r²SCAN predicts that the (0 4 1) surface of Ni5Mn2Ge (space group Pbam) has a work function Φ of 4.7 eV.

r2SCAN+rVV10 predicts that RhAgK2Br6 (space group P-3m1) has a ρ_calc of 4.20 g cm⁻³, a formation energy ΔEcp relative to the most competing phases of 33 meV/atom and a cohesive energy of 3.04 eV per atom.

AMSET without the carriers' screening of phonons (r2SCAN's bands fitted to HSE06's, with spin-orbit coupling) predicts that MgPb2O3 (space group Pnma) has a polar optical phonon (POP) fraction of intrinsic hole scattering at 600 K of 97 %, a best-to-worst-axis S²σ ratio at 600 K from AMSET, at the hole concentration that maximises the best-axis S²σ of 2.2, a doping-optimised p-type AMSET power factor along the most favourable axis at 600 K of 2.8 μW/(cm K²), a σ (p = 10¹⁹ cm⁻³, 600 K, AMSET) of 3 S/cm and an AMSET-calculated mobility at 600 K for a hole concentration of 10¹⁹ cm⁻³ of 2 cm2/V·s.

Meep, on r2SCAN gives LaYO2 (space group R-3m) a WGP ER (λ = 365 nm) of 2.7 dB and a wire-grid transmittance T at λ = 365 nm of 69 %.